| Compound | Space group | System | Functional | Remark | Result | observed |
|---|---|---|---|---|---|---|
| Li$_{3}$SeO$_{4}$F | P$\bar{4}$3m, no. 215 | - | SevenNet-0 (machine-learned potential) | - | volume 11.5 Å³/atom | - |
| MnNi3 | R-3m | - | HSE12 | - | calculated band gap 0.00 eV | MnNi3 (ordered fcc, Pm-3m): band gap 0 eV (metallic, no gap) |
| ScAgGeS$_{4}$ | I$\bar{4}$, no. 82 | - | DD-r2SCANH | - | calculated smallest direct gap 3.351 eV | - |
| MgBa$_{2}$S$_{2}$I$_{2}$ | I4/mmm, no. 139 | - | BLYP+D3(BJ) | - | elastic constant C13 17.67 GPa; elastic constant C33 61.52 GPa; elastic constant C44 13.27 GPa; Poisson's ratio (Hill average) 0.267; longitudinal speed of sound in a polycrystal 3.732 km/s; transverse speed of sound in a polycrystal 2.103 km/s | - |
| PtAu3 | C2/m | -1.2% biaxial strain in the (001) plane | SevenNet-l3i5 (machine-learned potential) | without LO-TO splitting | highest zone-center phonon frequency 136 cm-1 | - |
| MgCaAsCl | R$\bar{3}$m, no. 166 | at 1.5 GPa | r2SCAN+D3(BJ) | - | volume 23.2 Å³/atom | - |
| GaIrS | Pmn2$_{1}$, no. 31 | - | r²SCAN | - | lattice constant a 2.924 Å; lattice constant b 5.437 Å; lattice constant c 6.149 Å; density 9.988 g/cm³; mean distance to the nearest neighbour 2.351 Å | - |
| GaGe | P4/nmm, no. 129 | using the SnGe cell parameters | HSE12s | - | calculated band gap 0.00 eV | - |
| CdMgSSe | Pm | - | PBEsol | - | bulk modulus 54 GPa | - |
| RhBaAsO$_{6}$ | P312, no. 149 | - | PBEsol | - | volume 14.1 Å³/atom | - |
| tetragonal hafnia | - | uniaxial strain ∥ [110]: -1% | HSE06 | - | calculated smallest direct gap 6.369 eV | unstrained HfO2 (phase not stated): smallest direct gap 5.9 eV |
| Sc$_{2}$N | P$\bar{3}$m1, no. 164 | - | vdW-DF-cx | without LO-TO splitting | highest zone-center phonon frequency 466 cm-1 | - |
| ZnCd$_{2}$Mg$_{2}$Te$_{5}$ | R3m, no. 160 | - | r²SCAN | - | lowest optical phonon at the zone centre (negative if imaginary) 21.67 cm⁻¹; mean electronic relative permittivity 6.464; long-wavelength refractive index (mean over directions) 2.542 | - |
| Al5P3BiSb | R3m | - | PBEsol | without LO-TO splitting | highest zone-center phonon frequency 433 cm-1 | - |
| InGa3S2Te4 | P1 | - | r²SCAN | - | volume 30.6 Å³/atom | - |
| Al$_{5}$P$_{4}$As | I$\bar{4}$m2, no. 119 | uniaxial strain ∥ [100]: -1.2% | PET-OMAD-S (machine-learned potential) | - | volume 20.8 Å³/atom | - |
| PbTiO3 | P21/m | - | r²SCAN | - | shortest distance from O to its first shell of neighbours 1.757 Å; longest distance from O to its first shell of neighbours 1.991 Å | - |
| B8 barium monoxide | - | uniaxial strain ∥ [1$\bar{1}$00]: +1.2% | SG4 | - | calculated smallest direct gap 2.421 eV | unstrained BaO (NaCl type, Fm-3m): smallest direct gap 3.98 eV (single crystal, 2 K, direct gap at X point) |
| ZnAuYLa | F$\bar{4}$3m, no. 216 | - | MS2 | - | density of states within about 0.2 eV of the Fermi level 0.766 states/eV per atom; mean Fermi velocity 4.227 10⁵ m/s | - |
| Al4N3P | Cm | +2.25% shear strain between [010] and [100] | PET-OMat-S (machine-learned potential) | - | lowest optical phonon at the zone centre (negative if imaginary) 151.3 cm⁻¹ | - |
| Ga$_{2}$TiZn | P4/mmm, no. 123 | - | PBEsol | - | volume 14.6 Å³/atom | - |
| rock-salt gallium(III) nitride | Fm$\bar{3}$m, no. 225 | uniaxial strain ∥ [001]: +1% | PBEsol+SOC | - | calculated smallest direct gap 2.615 eV | unstrained GaN (hexagonal, P63mc): band gap 3.5 eV (0 K) |
| ZnPtCaSr | F$\bar{4}$3m, no. 216 | - | PET-MAD-S 1.6 (machine-learned potential) | - | longitudinal speed of sound in a polycrystal 3.421 km/s; transverse speed of sound in a polycrystal 1.798 km/s; elastic Debye temperature 206.7 K | - |
| RhSrRbF$_{6}$ | P312, no. 149 | - | PET-MAD-S 1.6 (machine-learned potential) | - | shear modulus (Hill average) 16.00 GPa; Young's modulus (Hill average) 43.54 GPa; elastic constant C11 82.25 GPa; elastic constant C12 57.01 GPa; elastic constant C13 43.32 GPa; elastic constant C33 49.65 GPa | - |